{"compound": "(0001) surface of β-Si3N4 bearing 6.0 NH2 and 6.0 NH per square nanometer", "system": "band of the symmetric N-H stretch of hydrogen-bonded NH2 bonded to Si (one mode per cell) at the reacting site after the step N-H* + MoCl5 → N-MoCl4* + HCl, 1.5 nm² supercell", "method": "r²SCAN+rVV10", "remark": "such values missed their lab check in r2SCAN+rVV10; the product may have lower forms; rough for a hydrogen-bonded group", "Morse-corrected vibrational frequency [cm^-1]": 3307}
{"compound": "the reaction SiH2F* → SiHF* + H* on Si-terminated NiSi2(111)", "method": "harmonic transition-state theory on rev-vdW-DF2", "remark": "this method missed its lab check on barriers", "log10 of the forward rate constant in s⁻¹ at 200 °C": 5.4, "log10 of the forward rate constant in s⁻¹ at 300 °C": 6.5, "log10 of the forward rate constant in s⁻¹ at 400 °C": 7.3, "log10 of the reverse rate coefficient in s⁻¹ per surface site at 300 °C, for unit coverages of the reacting species": 7.3}
{"compound": "gaseous OsBr3", "system": "name: osmium tribromide", "method": "ωB97M-V without VV10//ωB97X-D3(BJ)", "dipole moment [D]": 0.12}
{"compound": "gas-phase reaction HfCpCl3 + Si(OH)(NH2)3 → Hf(OSi(NH2)3)Cl3 + CpH", "system": "second reactant: a molecular model of a silanol on nitride; surface modeled: silicon nitride", "method": "transition-state theory with Eckart tunneling on ωB97M-V//ωB97X-D3(BJ)", "remark": "not checked against measurements; another of the model's groups binds in the highest saddle, which may lie too low", "log10 of the high-pressure-limit rate constant (cm³ molecule⁻¹ s⁻¹) at 100 °C": -19.7, "log10 of the high-pressure-limit rate constant (cm³ molecule⁻¹ s⁻¹) at 200 °C": -19.3, "log10 of the high-pressure-limit rate constant (cm³ molecule⁻¹ s⁻¹) at 300 °C": -19.0, "log10 of the high-pressure-limit rate constant (cm³ molecule⁻¹ s⁻¹) at 400 °C": -18.7}
{"compound": "gaseous HfEtCl2⁺", "system": "singlet, rearranged, cation of: dichloro(ethyl)hafnium", "method": "ωB97X-D3(BJ)", "Hirshfeld charge q(Hf) [e]": 0.97, "Hirshfeld partial charge on each chlorine atom [e]": -0.07}
{"compound": "reaction Ir(EtCp)(cod)* → Ir(cyclo[C(CHCH3)CHCHCHCH])(cod)* + H* on Al/Ir-terminated IrAl(110)", "system": "cod: 1,5-cyclooctadiene", "method": "optB88-vdW//rev-vdW-DF2", "remark": "this method puts whole depositions too far uphill", "energy change of the surface reaction, each species adsorbed on its own [eV]": -1.17}
{"compound": "cubic BAs", "space_group": "F-43m", "system": "interstitial Cl", "method": "HSE06", "remark": "a lower state may be missing; not converged with the cell's size; this method missed its lab check", "(0/+) donor level above the valence band [eV]": 1.02, "donor ionization energy (0/+) [eV]": 0.81, "acceptor ionization energy (-/0) [eV]": 1.29, "(-/0) acceptor level below the conduction band [eV]": 0.53}
{"compound": "hexagonal ruthenium monocarbide (RuC)", "space_group": "P-6m2, no. 187", "method": "rev-vdW-DF2", "remark": "not checked against measurements; has imaginary modes", "formation free energy at 200 °C including harmonic vibrational contributions [eV/atom]": 0.522, "formation free energy at 300 °C including harmonic vibrational contributions [eV/atom]": 0.516, "formation free energy at 400 °C including harmonic vibrational contributions [eV/atom]": 0.508}
{"compound": "baddeleyite-type hafnium(IV) oxide", "system": "As_{O}, O site with Hf coordination number 3 and average bond distance 2.08 Å, supercell moment 0 μB for charge +3, 1 μB for charge +2, metastable atomic arrangement for charge +3", "method": "HISS", "remark": "it has rearranged away from the named sites; one charge is never the lowest (negative U); such values missed their lab check", "vertical PL energy, conduction band electron captured by the defect at q = +3 [eV]": 1.46, "vertical electron photoionization energy of the defect in charge state +2 [eV]": 5.04}
{"compound": "MnBr + Br channel of gas-phase MnBr2 dissociation", "method": "ωB97M-V//ωB97X-D3(BJ)", "remark": "not checked against measurements", "bond cleavage energy at 0 K [eV]": 3.94}
{"compound": "orthorhombic Pd2In", "space_group": "Pnma, no. 62", "system": "DFT-r2SCAN optimised structure, b0 < a0 < c0", "method": "GGA-PBEsol", "ballistic conductance per unit area across the (001) plane [×10¹⁵ S/m²]": 0.667, "ballistic conductance per unit area across the (100) plane [×10¹⁵ S/m²]": 0.414, "ballistic conductance per unit area across the (010) plane [×10¹⁵ S/m²]": 0.598, "ballistic conductance per unit area across the (110) plane [×10¹⁵ S/m²]": 0.537, "ballistic conductance per unit area across the (101) plane [×10¹⁵ S/m²]": 0.488, "ballistic conductance per unit area across the (011) plane [×10¹⁵ S/m²]": 0.651}
{"compound": "wurtzite GaN doped with 8.33% In on the cation sites", "system": "(0001) film, -2% epitaxial strain, one Ga44In4N48 SQS supercell", "method": "r²SCAN+rVV10", "remark": "not checked against measurements", "piezoelectrically stiffened longitudinal sound velocity along the c axis [km s⁻¹]": 8.17}
{"compound": "TaCl5 precursor or reactant on an unpassivated monoclinic ZrO2(-111) surface", "system": "molecularly adsorbed at 0.75 per nm²", "method": "r²SCAN+rVV10", "shortest Cl-Zr bond length between adsorbate and surface [Å]": 2.72, "shortest Ta-O bond length between adsorbate and surface [Å]": 1.88, "largest change in Ta-Cl bond length on adsorption [Å]": 0.210}
{"compound": "orthorhombic ZrAl", "space_group": "Cmcm, no. 63", "system": "Zr randomly substituted for Al, defect-to-lattice-site ratio 6.2:100, corresponding to 12% of the aluminum positions", "method": "GGA-PBEsol", "rms displacement u_rms of atoms from their lattice sites [Å]": 0.13, "largest principal strain against the perfect crystal at equal volume (in any cell, uncertain by up to 2 points) [%]": 2.1}
{"compound": "HCHO adsorbed on Si-terminated IrSi(011) (axes b < a < c)", "method": "rev-vdW-DF2", "remark": "this method missed its lab check", "adsorption energy ΔE_ads (exothermic negative) [eV]": -1.84, "E_form (ref. CH4(g), H2O(g), H2(g)) [eV]": 0.50}
{"compound": "one tungsten atom incorporated in MnP-type RhSi at the silicon lattice site 1.4 Å below the (011) surface terminated by silicon", "system": "indices refer to a cell with b < a < c", "method": "BEEF-vdW on rescaled rev-vdW-DF2 geometries", "remark": "the same calculation in rev-vdW-DF2 missed its lab check on pure metals; a whole plane shifted sideways, so it may depend on the slab's size", "substitutional energy of W at the Si site (μ_W and μ_Si from the pure solids) [eV]": 3.27}
{"compound": "amorphous In-Ga-O with In:Ga = 3:1", "system": "O atom (bonded to 2 In and 1 Ga; 3.43 Å from the defect) at interstitial H (charge -1; as a hydroxyl; nearest metals In at 2.6 Å, Ga at 2.8 Å, Ga at 2.8 Å, In at 2.9 Å and Ga at 3.0 Å)", "method": "HSE06 on r²SCAN geometries", "remark": "such values missed their lab check; a learned potential made the glass; it may ionize in a larger cell; metals trap two of the electrons, and in HSE06 such forms are almost never as stable as charge +1; the sign means little, as η is near 1", "¹⁷O quadrupole coupling constant (C_Q) [MHz]": 4.23}
{"compound": "α-aluminum(III) oxide", "space_group": "R-3c, no. 167", "system": "O_{i}, charge -1, spin 1/2, about C2 symmetry, nucleus: Al with 6 O at 1.86 to 1.99 Å, 2.78 Å from the atom with the most spin, mean of 2 alike", "method": "HSE06", "remark": "this charge is never the stable one", "atomic spin population (Voronoi partitioning) [electrons]": -0.001}
{"compound": "reaction Ir(cyclo[C(CHCH3)CHCHCHCH])* → Ir* + cyclo[C(CHCH3)CHCHCHCH]* on Ir(111) precovered with 5.8 O per nm²", "system": "1.03 nm² surface supercell", "method": "harmonic transition-state theory on optB88-vdW//rev-vdW-DF2", "remark": "the same calculation in rev-vdW-DF2 missed its lab check on clean surfaces' barriers; the path may rise further; only an estimate, as no saddle converged", "log10 of the forward rate constant in s⁻¹ at 200 °C": -8.0, "log10 of the forward rate constant in s⁻¹ at 300 °C": -4.8, "log10 of the forward rate constant in s⁻¹ at 400 °C": -2.6, "log10 of the reverse rate coefficient in s⁻¹ per surface site at 300 °C, for unit coverages of the reacting species": -4.5}
{"compound": "cyclo[C(CH2CH3)CH2CH2CH2CH](ads) on Ru(10-15)", "method": "rev-vdW-DF2", "zero-point energy change on adsorption (ΔZPE) [eV]": -0.07, "q_Bader(ads) [e]": -0.21, "Δφ on adsorption at 1.35 nm² per adsorbate [eV]": -0.78, "highest harmonic vibrational frequency of the adsorbate [cm^-1]": 3017}
{"compound": "interstitial C at the coincidence interface of tetragonal MoSi2(110) with TiN(001)", "system": "areal solute density 1/1.06 nm⁻², commensurate 6:12 surface cells, θ = 1.7°, ε(TiN) = 2.7%, -3.8%", "method": "GGA-PBEsol", "remark": "the same calculation in r2SCAN missed its lab check; an idealized interface, with no sites tried inside the TiN", "Δ(2γ_int) per solute atom in the Rice-Wang model, solute on the MoSi2 fracture surface (negative = embrittling) [eV]": -0.65}
{"compound": "gas-phase reaction RhF4 → RhF3 + F", "method": "a collision-limit estimate on CCSD(T)//PBE0-D3(BJ) with Lindemann falloff", "remark": "not checked against measurements; a large T1 diagnostic; the program warned about an electronic state", "upper-limit log10 k (k in s⁻¹) at 300 °C with 100 Pa of N2 as bath gas": -12.9}
{"compound": "SiH3 adsorbed on Rh(111) precovered with 7.0 Cl per nm²", "system": "1.01 nm² cell", "method": "rev-vdW-DF2", "remark": "this method missed its lab check on clean surfaces; an adsorbed state may be short-lived", "formation energy (reference species: SiH4(g), H2(g)) [eV]": -1.02}
{"compound": "NH2 adsorbed on Si(111)-(1×1)-H with monolayer H termination of the top Si atoms", "system": "molecularly adsorbed at 0.87 per nm²", "method": "HSE06-D3//r²SCAN+rVV10", "remark": "not checked against measurements; at best metastable, as a reacted form is lower in r2SCAN+rVV10; a bond of the surface opens", "adsorbate binding energy Eb (more negative = stronger binding) [eV]": -1.22}
{"compound": "an isolated pair of neutral Sb and Te atoms", "system": "lowest electronic state found, relative to the separate atoms", "method": "scalar-relativistic LDA", "remark": "not checked against measurements", "interatomic potential energy U(r) at r = 1.4 Å [eV]": 55.67, "interatomic potential energy U(r) at r = 1.5 Å [eV]": 36.72, "interatomic potential energy U(r) at r = 1.6 Å [eV]": 23.64, "interatomic potential energy U(r) at r = 1.8 Å [eV]": 8.119, "interatomic potential energy U(r) at r = 2 Å [eV]": 0.661, "interatomic potential energy U(r) at r = 2.2 Å [eV]": -2.641}
{"compound": "amorphous Ta2O5 with 4.7×10¹⁴ OH/cm²", "system": "reaction Ru(EtCp)2 → Ru(EtCp)* + EtCp* (Ru(EtCp)2 = bis(ethylcyclopentadienyl)ruthenium), surface cell area 1.27 nm², p = 10 Pa", "method": "transition-state theory on HSE06-D3(BJ)//r²SCAN+rVV10", "remark": "r2SCAN+rVV10 missed its lab check on sticking probabilities; a lower path may exist; one patch of a glass that a learned potential made; the product can fall back, so it assumes a further step that takes 1 s; the slab has a lower form; with estimated vibrations", "log10(net TOF / s⁻¹) at 150 °C, without competing reactions": -33.4, "log10(net TOF / s⁻¹) at 250 °C, without competing reactions": -27.4, "log10(net TOF / s⁻¹) at 350 °C, without competing reactions": -24.6, "log10(net TOF / s⁻¹) at 450 °C, without competing reactions": -23.3}
{"compound": "anti-CdI2-type dititanium monoxide", "system": "cell and coordinates from the r²SCAN meta-GGA", "method": "r²SCAN + Boltzmann transport with a constant mean free path", "remark": "not checked against measurements", "transverse ordinary magnetoresistance Δρ/ρ0 (three-axis mean, B × mean free path = 100 T·nm) [%]": 0.66, "transverse ordinary magnetoresistance Δρ/ρ0 (three-axis mean, B × mean free path = 1000 T·nm) [%]": 21, "orbital contribution to the longitudinal magnetoresistance at Bλ = 100 T nm, averaged over x, y and z [%]": 0.38, "orbital contribution to the longitudinal magnetoresistance at Bλ = 1000 T nm, averaged over x, y and z [%]": 10}
{"compound": "one Nb atom on a substrate-free GaS single layer with an isolated S vacancy in the uppermost S plane", "method": "HSE06+rVV10 on r²SCAN+rVV10 geometries", "remark": "not checked against measurements; the atom pulls one of the sheet's from its place; a trap on the path costs more to leave; from below, a trap on the path costs more to leave; leaving the opening costs more", "Eb(top→bottom) through the sheet, referenced to the landing site [eV]": 1.93, "crossing barrier from the lower face to the upper face, with the landed adatom as initial state [eV]": 1.52}
{"compound": "asymmetric 48.2° grain boundary (5 -7 1)/(-1 -1 1) (Σ15) in L12 Al3Lu", "method": "LAK + Landauer transport", "remark": "the same calculation in r2SCAN missed its lab check on pure metals' clean boundaries; a form of nearly equal energy has another resistance", "resistance-area product [fΩ m²]": 1.99, "mean electron reflection probability for incidence from the (5 -7 1) grain [%]": 53.2, "mean electron reflection probability for incidence from the (-1 -1 1) grain [%]": 51.3, "Landauer G/A [×10¹⁵ S/m²]": 0.2629}
{"compound": "amorphous Ga-Zn-O with Ga:Zn = 1:5", "system": "Zn atom (bonded to 4 O; 3.22 Å from the defect) at interstitial H (charge -1; as H on metal; nearest metals Zn at 1.6 Å, Zn at 1.8 Å, Zn at 2.6 Å, Ga at 2.9 Å and Zn at 3.2 Å)", "method": "r²SCAN", "remark": "not checked against measurements; a learned potential made the glass; usually not the lowest form at this charge; without the cell's charged background, about 0.2 eV higher per unit of positive charge; with the core hole its sign may differ", "initial-state chemical shift of the Zn 1s binding energy from its mean in the defect-free film [eV]": -0.50, "initial-state Zn 1s core-level binding energy shift relative to the same atom in the defect-free structure [eV]": -0.11}
{"compound": "H interstitial in amorphous In-Ga-Zn-O (In:Ga:Zn = 2:1:1)", "system": "Δμ = 0 relative to ½H2, EF = CBM, sample 7 with 171 atoms", "method": "HISS", "remark": "a learned potential made the glass; not checked against measurements; includes a lasting rearrangement of the glass", "formation energy of a hydroxyl with two nearby trapped electrons at the most stable site in charge state -1 [eV]": -0.18}
{"compound": "low-density a-InGaZnO4 (ρ = 5.53 g/cm³)", "system": "H atom (neighbours Zn at 1.60 Å (which has 3 O), Zn at 2.04 Å (5 O); nearest O at 2.55 and 2.73 Å) at interstitial H (charge -1; as H on metal; nearest metals Zn at 1.6 Å, Zn at 2.0 Å, Zn at 2.6 Å, Ga at 3.1 Å and Ga at 3.2 Å)", "method": "r²SCAN", "remark": "such values missed their lab check, which had only other elements; a learned potential made the glass; usually not the lowest form at this charge", "²H quadrupolar coupling constant (C_Q) [MHz]": 0.055, "quadrupole asymmetry parameter η": 0.28}